{"formula": "HfGeO4", "sg": "Cmmm", "xc": "LDA", "electron band mass [m0]": 0.32}
{"formula": "monoclinic TiSiN2O", "sg": "Cc, No. 9", "xc": "PBE", "static dielectric constant": 9}